[optB88-vdW//r²SCAN+rVV10] methylated a-SiO2 (SiOCH model) with 2.8 Si-CH3 and 1.4 OH per nm², WCl5 adsorbed, 1.45 nm² cell (remark: not checked against measurements; one patch of a glass that a learned potential made; the slab may have a lower form): E_ads of the molecule (negative = bound) = -0.96 eV
[r²SCAN+rVV10] clean W(110), AlCl3 adsorbed on a full inhibitor layer of butanethiol (bound by BuSH → C4H9* + S* + ½ H2; 2.7 per nm²), 1.48 nm² cell (remark: not checked against measurements; the inhibitors move aside, over an unknown barrier): E_ads of the molecule (negative = bound) = -1.85 eV
[rev-vdW-DF2//r²SCAN+rVV10] clean Cu(111), pinacolborane adsorbed, 0.88 nm² cell (remark: this method missed its lab check on desorption): E_ads of the molecule (negative = bound) = -0.47 eV
[rev-vdW-DF2//r²SCAN+rVV10] NH2/NH-terminated amorphous Si3N4 (4.3 NH2/nm², 4.3 NH/nm²), octylphosphonic acid adsorbed, 2.33 nm² cell (remark: not checked against measurements; one patch of a glass that a learned potential made; the slab has a lower form): E_ads of the molecule (negative = bound) = -1.73 eV
[ωB97M-V//r²SCAN+rVV10] amorphous HfO2 surface with an OH density of 6.7 nm⁻², (cyclopentadienyl)tris(dimethylamido)hafnium adsorbed on a full inhibitor layer of iodoethane (bound by EtI → C2H5* + I*; 1.7 per nm²), 1.19 nm² cell (remark: not checked against measurements; one patch of a glass that a learned potential made): E_ads of the molecule (negative = bound) = -1.13 eV
[optB88-vdW//r²SCAN+rVV10] clean Ru(0001), MoCl5 adsorbed on a full inhibitor layer of trimethoxy(propyl)silane (bound by Si(nPr)(OMe)3 → SiC6H15O3* + ½ H2; 1.9 per nm²), less one molecule per cell,, 1.57 nm² cell (remark: not checked against measurements): E_ads of the molecule (negative = bound) = -5.41 eV
[r²SCAN+rVV10] bare TiN(100), tricarbonyl(2,3-dimethylbutadiene)ruthenium adsorbed on a full inhibitor layer of butanethiol (bound by BuSH → C4H9S* + ½ H2; 5.6 per nm²), 1.78 nm² cell (remark: not checked against measurements; its electronic state is in doubt; the reference layer relaxed to a lower form): E_ads of the molecule (negative = bound) = -0.45 eV
[RPBE//r²SCAN+rVV10] clean Pt(111), bis(cyclopentadienyl)dihydridomolybdenum adsorbed, 1.07 nm² cell (remark: not checked against measurements; its electronic state is in doubt; the adsorbed molecule has a nearly broken bond): E_ads of the molecule (negative = bound) = -0.43 eV
[rev-vdW-DF2//r²SCAN+rVV10] Cu2O(100) with 5.6 bridging OH per nm² (a model of copper's native oxide), methoxo(methyl)bis(methylcyclopentadienyl)hafnium adsorbed, 1.43 nm² cell (remark: not checked against measurements): E_ads of the molecule (negative = bound) = -0.93 eV
[HSE06-D3(BJ)//r²SCAN+rVV10] amorphous Al2O3 surface with an OH density of 7.2 nm⁻², MoO2Cl2 adsorbed on a full inhibitor layer of 1,3-diisopropylimidazol-2-ylidene (bound by IiPr → IiPr*; 0.9 per nm²), 1.11 nm² cell (remark: not checked against measurements; one patch of a glass that a learned potential made; the slab has a lower form): E_ads of the molecule (negative = bound) = -1.87 eV
[HSE06-D3(BJ)//r²SCAN+rVV10] amorphous Ta2O5 surface with an OH density of 4.7 nm⁻², MoCl5 adsorbed on a full inhibitor layer of butanethiol (bound by BuSH + OH* → C4H9S* + H2O; 3.1 per nm²), 1.27 nm² cell (remark: not checked against measurements; one patch of a glass that a learned potential made; other bonds change too; the slab has a lower form): E_ads of the molecule (negative = bound) = -1.50 eV
[r²SCAN+rVV10] Mo native oxide, modeled as a-MoO3 with 4.1 OH/nm², tricarbonyl(trimethylenemethane)ruthenium adsorbed on a full inhibitor layer of (dimethylamino)trimethylsilane (bound by SiMe3(NMe2) + H* → SiC3H9* + C2H7N; 2.7 per nm²), less one molecule per cell,, 1.46 nm² cell (remark: not checked against measurements; a structure isn't fully relaxed; one patch of a glass that a learned potential made): E_ads of the molecule (negative = bound) = -0.90 eV
[optB88-vdW//r²SCAN+rVV10] bare Mo(110), tetrakis(dimethylamido)hafnium adsorbed on a full inhibitor layer of aniline (bound by aniline → C6H6N* + ½ H2; 2.6 per nm²), less one molecule per cell,, 1.54 nm² cell (remark: not checked against measurements): E_ads of the molecule (negative = bound) = -1.15 eV
[r²SCAN+rVV10] clean Co(0001), HfCl4 adsorbed on a full inhibitor layer of butanal (bound by butanal → C4H7O* + ½ H2; 6.1 per nm²), less one molecule per cell,, 1.47 nm² cell (remark: not checked against measurements; the reference layer relaxed to a lower form): E_ads of the molecule (negative = bound) = -0.36 eV
[HSE06-D3(BJ)//r²SCAN+rVV10] hydroxylated monoclinic ZrO2(-111), with 4.5 bridging OH per nm², H2 adsorbed on a full inhibitor layer of aniline (bound by aniline + OH* → C6H6N* + H2O; 2.3 per nm²), 1.33 nm² cell (remark: r2SCAN+rVV10 missed its lab check on layers' densities and losses): E_ads of the molecule (negative = bound) = -0.11 eV
[r²SCAN+rVV10] NH2/NH3-terminated AlN(0001), with NH2 on 3/4 and NH3 on 1/4 of the topmost Al atoms, bis(cyclopentadienyl)ruthenium adsorbed, 1.00 nm² cell (remark: not checked against measurements; the polar slab has an unscreened field): E_ads of the molecule (negative = bound) = -0.56 eV
[HSE06-D3(BJ)//r²SCAN+rVV10] unpassivated, adsorbate-free p(2x2) Si0.5Ge0.5(100) with buckled surface dimers, SiH4 adsorbed, 1.22 nm² cell (remark: not checked against measurements; one random arrangement of the alloy): E_ads of the molecule (negative = bound) = -0.56 eV
[rev-vdW-DF2//r²SCAN+rVV10] amorphous WO3 slab with a surface OH density of 4.1 per nm², modeling the native oxide on tungsten, H2O adsorbed on a full inhibitor layer of (dimethylamino)trimethylsilane (bound by SiMe3(NMe2) + H* → SiC3H9* + C2H7N; 2.7 per nm²), 1.46 nm² cell (remark: r2SCAN+rVV10 missed its lab check on layers' densities and losses; one patch of a glass that a learned potential made): E_ads of the molecule (negative = bound) = -0.34 eV
[optB88-vdW//r²SCAN+rVV10] Si(100)-(2×1), with one OH and one H on each dimer, and every OH on the same side of the row, aniline adsorbed, 1.18 nm² cell (remark: not checked against measurements): E_ads of the molecule (negative = bound) = -0.87 eV
[optB88-vdW//r²SCAN+rVV10] amorphous TiO2 surface with an OH density of 4.1 nm⁻², MoO2Cl2 adsorbed on a full inhibitor layer of butylphosphonic acid (bound by BuPO3H2 + OH* → PC4H10O3* + H2O; 3.4 per nm²), 1.46 nm² cell (remark: not checked against measurements; one patch of a glass that a learned potential made): E_ads of the molecule (negative = bound) = -0.74 eV